First-principles data

- Al3Nb (I4/mmm), D022 structure, in shear on (010) along [100], other stresses relaxed: r2SCAN meta-GGA relative volume change at 21% shear strain 4.6 %, relative volume change at 24.5% shear strain 6.0 %, relative volume change at 26.3% shear strain 6.7 %, relative volume change at 28% shear strain 7.5 %, relative volume change at 29.8% shear strain 8.3 %, relative volume change at 31.5% shear strain 9.1 %
- H-terminated Ge(110), reaction Si2Cl6(g) + H* → SiCl3* + SiHCl3(g) (exchange with a surface group; the two bonds swap partners) at a surface Ge atom, 1.36 nm² cell: transition-state theory on r2SCAN+rVV10 (remark: not checked against measurements) log10 of the rate in s⁻¹ per unoccupied site for gas-phase reactant at 1 Torr crossing the barrier at 300 °C -18.7, log10 of the rate in s⁻¹ per unoccupied site for gas-phase reactant at 1 Torr crossing the barrier at 400 °C -15.8, log10 of the rate in s⁻¹ per unoccupied site for gas-phase reactant at 1 Torr crossing the barrier at 500 °C -13.7, log10(k/s⁻¹) from the adsorbed state at 300 °C -9.2, log10(k/s⁻¹) from the adsorbed state at 400 °C -6.1, log10(k/s⁻¹) from the adsorbed state at 500 °C -3.7
- reaction Ru(cymene)(chd)* → Ru(cyclo[C(CH(CH2)(CH3))CHCHC(CH3)CHCH])(chd)* + H* on Ru(10-15) precovered with 5.9 CO per nm², 1.69 nm² cell, chd: 1,3-cyclohexadiene, cymene: p-cymene: harmonic transition-state theory on RPBE//rev-vdW-DF2 (remark: any barrier to entering the layer is left out; may be too fast, as any rise to the separated fragments isn't counted) common logarithm of the reaction probability per surface collision from the gas phase at 300 °C, layer blocking not included -28.4
- dissociation of adsorbed SiCl4 into adsorbed SiCl3 and adsorbed Cl on the Si-terminated (110) surface of Mo3Si precovered with 7.4 Cl per nm², 1.35 nm² cell: harmonic transition-state theory on optB88-vdW//rev-vdW-DF2 (remark: the same calculation in rev-vdW-DF2 missed its lab check on clean surfaces' barriers; the layer rearranges into a higher form than its reference, and a lower one may exist; may be too fast, as any rise to the separated fragments isn't counted) log10 of the forward rate constant in s⁻¹ at 200 °C -7.4, log10 of the forward rate constant in s⁻¹ at 300 °C -4.0, log10 of the forward rate constant in s⁻¹ at 400 °C -1.7, common logarithm of the reaction probability per surface collision from the gas phase at 300 °C, layer blocking not included -16.0
- aqueous conversion of [CoI2(H2O)4] (octahedral, quartet) to [CoI2(H2O)2] (tetrahedral, quartet), balanced by liquid water: PBE0-D3(BJ)/SMD//B3LYP-D4 with no outer waters (remark: not checked against measurements) standard Gibbs energy change at 25 °C -10.2 kJ mol⁻¹
- wurtzite AlN (P63mc), Zr on Al's site next to Zr on Al's site, charge +1, spin 1/2, about Cs symmetry, nucleus: Al with 4 N at 1.88 to 1.89 Å, 5.33 Å from the atom with the most spin: DD-PBE0 on HSE06 geometries (remark: the isotropic part lacks core polarization) isotropic component of the aluminum-27 hyperfine interaction 11.6 MHz, b(²⁷Al) = (A_∥ − A_iso)/2 0.61 MHz
- m-HfO2, barium-vacancy pair (Ba(Hf)–V(O)), charge -1, spin 1/2, on the O site with 3 Hf at a mean 2.08 Å, about C1 symmetry, nucleus: Hf with 7 O at 2.03 to 2.26 Å, 3.5 Å from the atom with the most spin: HSE06 hybrid DFT (remark: hardly checked against measurements for such a metal; the orbital term is left out, and may be large; the isotropic part lacks core polarization) A_iso(¹⁷⁷Hf) 18.0 MHz, ¹⁷⁷Hf anisotropic hyperfine parameter b (A∥ = a + 2b) 0.74 MHz
- orthorhombic Hf0.5Zr0.5O2(100) on amorphous SiO2, Hf atom (bonded to 6 O at 2.02 to 2.34 Å; 2.1 Å from the defect's centre; 6.3 Å into the orthorhombic Hf0.5Zr0.5O2 from the interface) at an O vacancy (charge -2; 5.9 Å into the orthorhombic Hf0.5Zr0.5O2 from the interface) in a stack: r2SCAN ΔSCF on HSE06 geometries (remark: atoms' shifts narrowly missed their lab check; one small model of the interface; the alloy is an ordered stand-in; the frozen core made Hf's shifts 21% too large in test molecules) defect-induced shift in the Hf 4f binding energy of the same atom -1.13 eV
- O2/TaC(100) adsorption system with a bare substrate, coverage 0.78 per nm², intact: rev-vdW-DF2 (remark: the same calculation in r2SCAN+rVV10 missed its lab check; at best metastable, as a reacted form is lower in r2SCAN+rVV10) adsorbate binding energy E_b (more negative = stronger binding) -2.92 eV
- reaction NiCp(NO)(g) + 2 Al(CH3)3(g) + H2(g) → NiAl(s) + AlCp(g) + CO(g) + 1/2 N2(g) + 5 CH4(g): rev-vdW-DF2 (remark: this method missed its lab check, putting depositions too far uphill) electronic energy of reaction -4.21 eV, Gibbs free energy of reaction at 200 °C and 1 bar partial pressure of each gas -5.79 eV, Gibbs free energy of reaction at 300 °C and 1 bar partial pressure of each gas -6.13 eV, Gibbs free energy of reaction at 400 °C and 1 bar partial pressure of each gas -6.46 eV
- O absorbed interstitially just beneath the RuAl(110) surface with Al/Ru termination, the most weakly bound atom of an adsorbed layer of 5.3 O atoms/nm² (4 per cell), with the others left on the surface, most stable site 2.15 to 4.3 Å deep: rev-vdW-DF2 signed vertical distance of O above the clean slab's top atoms -3.62 Å, closest oxygen–aluminum contact distance 1.83 Å, closest oxygen–ruthenium contact distance 2.04 Å, distance between O and its nearest O neighbour in the adsorbed layer 5.86 Å, net Bader charge of O -1.39 e
- Ga2O3 (amorphous), O atom (bonded to 4 Ga at 1.87 to 2.25 Å), defect-free, quenched sample 5: r2SCAN meta-GGA (remark: such values missed their lab check; a learned potential made the glass) oxygen-17 quadrupolar coupling C_Q 4.24 MHz, asymmetry η_Q of the quadrupole coupling tensor 0.58
- the reaction Si3H8* → SiH3SiH2* + SiH3* on Si-terminated C54-TiSi2(111) precovered with 3.7 N(CH3)2 per nm², 1.36 nm² cell: rev-vdW-DF2 (remark: this method missed its lab check on clean surfaces' barriers; the layer rearranges into a higher form than its reference, and a lower one may exist; a lower path, on which other bonds change too, may exist; it binds differently on the clean surface) change in apparent activation energy relative to the clean surface, both measured from the gas phase 1.38 eV
- sandwich of non-crystalline SiO2 between molybdenum (110) slabs enriched in oxygen by 1.8 atoms per nm², O atom (bonded to 2 Si at 1.64 to 1.66 Å with an angle of 123°; 2.8 Å from the defect's centre; 3.2 Å into the amorphous SiO2 from the electrode's outer plane) at N on O's site (1.5 Å outside the electrode's outer plane) in a stack: LAK ΔSCF on r2SCAN geometries (remark: atoms' shifts narrowly missed their lab check; one small model of the interface; the stack has a lower, rebuilt form; the oxide's binding energies are probably too high) O 1s core-electron binding energy (CEBE) from the Fermi level, with one-line calibration to experiment 531.92 eV
- otherwise H-passivated C(110) diamond surface, reaction H(g) + Cl* → HCl(g) (abstraction by a radical) at a surface C atom, a neighbouring C bears H, 1.07 nm² cell: ωB97M-V//r2SCAN+rVV10 with a CCSD(T) cluster correction (remark: not checked against measurements) energy of the separated products relative to the separated reactants -1.32 eV, E(adsorbed products) − E(separated reactants), before desorption -1.54 eV, desorption energy of the gaseous product 0.22 eV
- gas-phase protonolysis (CH3C5H4)Pt(CH3)3 + CH3SH → Pt(CH3S)(CH3)3 + CH3C5H5, MeCpH: 1-methylcyclopentadiene: PBE0-D3(BJ)//ωB97X-D3(BJ) (remark: the same calculation in ωB97M-V missed its lab check on activation energies; the saddle lies below the separated products; part of the path wasn't followed, so the barrier may be higher) ΔH‡(298 K) relative to separated reactants on the singlet surface 20.4 kJ mol⁻¹
- a shorted capacitor of polar (Pca21) Hf0.5Zr0.5O2 (111) between Ir(111) electrodes, 6 cation planes thick, ordered alloy, fcc Ir strained to fit the film, abrupt single-domain model, polarization counted from cubic fluorite, with 1/2 O removed and 1/2 F added for each outermost cation at its top interface, polarized toward the top interface, at the interface that the polarization points away from: r2SCAN+rVV10 (remark: not checked against measurements) distance between the film's outermost cation plane and the first electrode plane 2.94 Å, corrugation of the electrode plane nearest the film 0.14 Å, σ_Bader (electrode half next to the interface) 0.68 e/nm², Bader atomic charge averaged over the film's outermost O atoms -1.21 e, max. height of film O above the film's terminating cation layer 1.01 Å
- amorphous In-Ga oxide (In:Ga = 3:1), In atom (bonded to 6 O; to 5 O without the defect; 3.70 Å from the defect) at an O vacancy (charge +2; the missing O was bonded to 4 In; nearest metals In at 2.2 Å, In at 2.4 Å, In at 2.7 Å, In at 2.7 Å and In at 3.3 Å): HSE06 on r2SCAN geometries (remark: such values missed their lab check, which had only other elements; a learned potential made the glass; includes a lasting rearrangement of the glass) ¹¹⁵In NQCC (C_Q) 190 MHz
- ZnO(0001) (wurtzite, hydroxylated, 5.6 bridging OH/nm²), surface O atom (bonded to H and 2 Zn; 0.3 Å above the adsorbate-free surface's top heavy atom) beside intact adsorbed PH3, coverage 0.92 per nm²: r2SCAN+rVV10 (remark: the slab has an unscreened polarization field; a bond of the surface opens) O-H bond distance 0.96 Å, O-Zn bond distance 2.11 Å
- ordered Ga0.875Al0.125As (F-43m), molybdenum replacing gallium (Mo(Ga)), an ordered alloy, on the 4a site with 4 As neighbours at a mean 2.46 Å, with the pure elements as reservoirs: r2SCAN with HSE06 band edges (remark: not checked against measurements) midgap formation energy 2.58 eV, stable charge state q at midgap E_F 1 e
- amorphous In-Ga-Zn oxide (In:Ga:Zn = 1:2:1), O atom (bonded to 1 In and 2 Ga at 1.84 to 2.18 Å), defect-free, quenched sample 5: r2SCAN meta-GGA (remark: such values missed their lab check; a learned potential made the glass) oxygen-17 quadrupolar coupling C_Q 5.72 MHz, asymmetry η_Q of the quadrupole coupling tensor 0.73
- IrSi (Pnma), MnP-type structure, axes b < a < c, in tension along [001], other stresses relaxed: RPBE (remark: not checked against measurements) ε_eng at peak tensile stress 16.2 %
- Si(100)-(2×1), with one H on each dimer atom, band of the bend of SiH bonded to three Si (the lower in wavenumber of 2 such; 7 modes per cell) at the reacting site after the step Si-H* + Ir(acac)3 → Si-Ir(acac)2* + Hacac, 1.2 nm² cell: r2SCAN+rVV10 (remark: the product may have lower forms) intensity-weighted band centre (harmonic) 603 1/cm, harmonic frequency of the deuterated isotopologue (D replacing H) 457 1/cm
- cristobalite-like GeSe2 (I-42d), interstitial Mo: r2SCAN+rVV10 with HSE06 band edges (remark: a lower state may be missing; less sure for a partly filled d or f shell) double donor level (+/2+) above E_v 1.02 eV, double donor level (+/2+) below E_c 1.35 eV, donor level (0/+) above E_v 1.34 eV, donor level (0/+) below E_c 1.04 eV, transition level (2-/0) above E_v 1.73 eV, transition level (2-/0) below E_c 0.65 eV